Calculated properties

Cu (Fm-3m, No. 225), Ag-F complex formed by replacing two Cu atoms with one Ag and one F, 108-site cell, d_pair = 3.02 Å, site-to-site distance 3.57 Å, 4 host neighbors in common | r²SCAN | change in the relaxation volume on pairing 0.6 Å³ | largest displacement of a host atom 0.12 Å | Bader charge of Ag -0.18 e | shortest Ag-Cu distance 2.59 Å | displacement of Ag off the lattice site 0.01 Å | Bader charge of F -0.75 e